Simulation summary

We ran r2SCAN meta-GGA on Li4NbO4 [I4/m] (remark: doubtful: it includes the strain energy of another functional's geometry) and found that its ΔE_f is -2.3 eV per atom.

We ran DFT (PBE) on W3VS2Se6 [Pm] (remark: doubtful: it includes the strain energy of another functional's geometry) and found that its ΔE_f is -0.6 eV per atom.

When NbMoS3Se [P3m1] is calculated with PBE+D3(BJ), the ΔE_f is -1.0 eV per atom.

We ran rev-vdW-DF2 on ZnSnO2 [Pmm2] and found that its ΔE_f is -1.3 eV per atom.

In the lab, K2PtCl4 (P4/mmm) shows a formation enthalpy of -1066.9 kJ/mol (single crystal, 298 K). We ran PET-OMAD-S (machine-learned potential) on K2PtCl4 [P4/mmm] and found that its ΔE_f is -1.4 eV per atom.

We ran r2SCAN meta-GGA on AgZnF3 [Pnma] and found that its ΔE_f is -2.0 eV per atom.

We ran MACE-MPA-0 (machine-learned potential) on Cs2FeCdSi6N6 [Fm-3m] and found that its ΔE_f is 0.5 eV per atom.

We ran SevenNet-0+D3(BJ) (machine-learned potential) on Ca3Ga2O5Cl2 [I4/mmm] and found that its ΔE_f is -2.5 eV per atom.